{"compound": "wurtzite indium mononitride(112̄0) slab", "system": "7.1 Å film", "method": "DFT (LDA)", "remark": "doubtful: it includes the strain energy of another functional's geometry", "surface energy σ [J/m^2]": 1.59}